Simulation summary

[GGA-PBEsol] AuAg (space group P21/m): mean Ag-site bond distance (CN = 7) = 2.867 angstrom
[r²SCAN] Ag2HfSSe2 (space group C2/m): mean Ag-site bond distance (CN = 7) = 2.871 angstrom